Ru(101̄0) with its terrace covered by 6.5 Cl per nm², etch step *RuCl3 + *Cl → RuCl4(g) (the Ru is an adatom, and takes Cl from the terrace), 0.92 nm^2 surface supercell
functional: transition-state theory on r2SCAN+rVV10
remark: not checked against measurements; its electronic state is in doubt; r2SCAN+rVV10's magnetism here may be an artefact; the products lie above the transition state
log10(k/s⁻¹) for barrier crossing at 25 °C: 3.8
log10(k/s⁻¹) for barrier crossing at 250 °C: 7.4
log10(k/s⁻¹) for barrier crossing at 600 °C: 9.4

hydroxylated m-HfO₂(001) (7.6 bridging OH nm⁻²), reaction O-AlMe2* + H2O → O-AlMe(OH)* + CH4 (co-reactant's ligand exchange; following O-H* + AlMe3 → O-AlMe2* + CH4; the grafted Al is bonded to two O and one OH of the surface), slab area 1.06 nm² per cell
functional: transition-state theory on HSE06-D3(BJ)//r2SCAN+rVV10
remark: r2SCAN+rVV10 missed its lab check on barriers; the barrier may be largely the molecule's release from another site
log10 of the rate constant (s⁻¹) for reaction from the adsorbed state at 400 °C: 5.1

β-Si₃N₄(0001) slab with 6.0 NH₂ and 6.0 NH surface sites per nm², reaction Ga-N-H* + BCl3 → Ga-N-BCl2* + HCl (next cycle's ligand exchange; following N-H* + GaMe3 → N-GaMe2* + CH4 and then N-GaMe2* + NH3 → N-GaMe(NH2)* + CH4 and then N-GaMe(NH2)* + NH3 → N-Ga(NH2)2* + CH4; the grafted Ga is bonded to one N and one NH2 of the surface), slab area 1.50 nm² per cell
functional: transition-state theory on HSE06-D3(BJ)//r2SCAN+rVV10
remark: r2SCAN+rVV10 missed its lab check on barriers; the products lie above the transition state
log10 of the rate constant (s⁻¹) for reaction from the adsorbed state at 100 °C: 0.4
log10 of the rate constant (s⁻¹) for reaction from the adsorbed state at 200 °C: 3.1
log10 of the rate constant (s⁻¹) for reaction from the adsorbed state at 300 °C: 4.9
log10 of the rate constant (s⁻¹) for reaction from the adsorbed state at 400 °C: 6.1

α-cristobalite SiO₂(101) surface with 4.9 single silanol groups/nm², reaction Ga-O-H* + ZrCl4 → Ga-O-ZrCl3* + HCl (next cycle's ligand exchange; following O-H* + GaMe3 → O-GaMe2* + CH4 and then O-GaMe2* + H2O → O-GaMe(OH)* + CH4 and then O-GaMe(OH)* + H2O → O-Ga(OH)2* + CH4; the grafted Ga is bonded to one O and one OH of the surface), slab area 1.63 nm² per cell
functional: transition-state theory on rev-vdW-DF2//r2SCAN+rVV10
remark: r2SCAN+rVV10 missed its lab check on barriers; the products lie above the transition state; the starting surface has a lower form
log10 of the rate constant (s⁻¹) for reaction from the adsorbed state at 100 °C: 2.1
log10 of the rate constant (s⁻¹) for reaction from the adsorbed state at 200 °C: 4.4
log10 of the rate constant (s⁻¹) for reaction from the adsorbed state at 300 °C: 6.0
log10 of the rate constant (s⁻¹) for reaction from the adsorbed state at 400 °C: 7.1

clean GaSb (110), reaction PH2C(CH3)3(g) → PHC(CH3)3* + H* (dissociative adsorption; PHC(CH3)3 goes to the Ga atom and H to the Sb atom) at two bonded surface atoms (bare Ga and bare Sb), periodic surface cell, 1.58 nm²
functional: transition-state theory on ωB97M-V//r2SCAN+rVV10
remark: r2SCAN+rVV10 missed its lab check on barriers
log10 of the rate constant in s⁻¹ from the adsorbed state at 400 °C: 0.0
log10 of the rate constant in s⁻¹ from the adsorbed state at 550 °C: 2.4
log10 of the rate constant in s⁻¹ from the adsorbed state at 700 °C: 4.1

clean InAs (110), reaction GaCl3(g) → GaCl2* + Cl* (dissociative adsorption; GaCl2 goes to the As atom and Cl to the In atom) at two bonded surface atoms (bare In and bare As), periodic surface cell, 1.57 nm²
functional: transition-state theory on r2SCAN+rVV10
remark: this method missed its lab check on barriers
log10 of the rate constant in s⁻¹ from the adsorbed state at 400 °C: 6.5
log10 of the rate constant in s⁻¹ from the adsorbed state at 550 °C: 7.6
log10 of the rate constant in s⁻¹ from the adsorbed state at 700 °C: 8.5

hydrogen-terminated germanium (111) with one Ge-H bond per top-layer atom, etch step (*Ge)2GeF2 + HF(g) + H2O(g) → (*Ge)GeF3 + *GeH + H2O(g) (HF breaking the Ge-Ge back bond, with H2O as the proton's relay; once the site has reacted with 1 HF), supercell cross-section 1.25 nm²
functional: transition-state theory on rev-vdW-DF2//r2SCAN+rVV10
remark: r2SCAN+rVV10 missed its lab check on barriers; a lower path may exist
log10 of the rate constant in s⁻¹ for reaction from the adsorbed state at 25 °C: -17.9
log10 of the rate constant in s⁻¹ for reaction from the adsorbed state at 250 °C: -5.4
log10 of the rate constant in s⁻¹ for reaction from the adsorbed state at 600 °C: 1.3

Ti(0001) with 0.8 Br per nm² on its terrace, etch step *Ti + *Br → TiBr(g) (the Ti is an adatom, and takes Br from the terrace), 1.19 nm² cell
functional: transition-state theory on r2SCAN+rVV10
remark: not checked against measurements; r2SCAN+rVV10's magnetism here may be an artefact; the products lie above the transition state; the saddle may be that of another motion
log10(k/s⁻¹) for barrier crossing at 25 °C: 9.5
log10(k/s⁻¹) for barrier crossing at 250 °C: 10.7
log10(k/s⁻¹) for barrier crossing at 600 °C: 11.3